DFT results

monoclinic ZrO2, Zr-site Ni (Ni_{Zr}), charge +1, spin 1/2, about C1 symmetry, nucleus: O with 1 Ni at 1.93 Å and 2 Zr at 2.42 to 2.47 Å, with the most spin
functional: DD-PBE0 on HSE06 geometries
remark: a lower, rearranged state exists
isotropic ¹⁷O hyperfine coupling a: -52.7 MHz
axial ¹⁷O hyperfine coupling b (A∥ = a + 2b): -130 MHz
quadrupole coupling eQVzz/h of ¹⁷O: -13.0 MHz
net spin on the atom (in its Voronoi cell): 0.914 electrons

α-Al2O3 (space group R-3c), Cl on O's site next to Hf on Al's site, charge +1, spin 1/2, about C1 symmetry, nucleus: O with 3 Al at 1.81 to 1.96 Å and 1 Hf at 2.01 Å, 2.01 Å from the atom with the most spin
functional: DD-PBE0 on HSE06 geometries
isotropic ¹⁷O hyperfine coupling a: 0.90 MHz
axial ¹⁷O hyperfine coupling b (A∥ = a + 2b): -6.53 MHz
quadrupole coupling eQVzz/h of ¹⁷O: 2.10 MHz
net spin on the atom (in its Voronoi cell): 0.065 electrons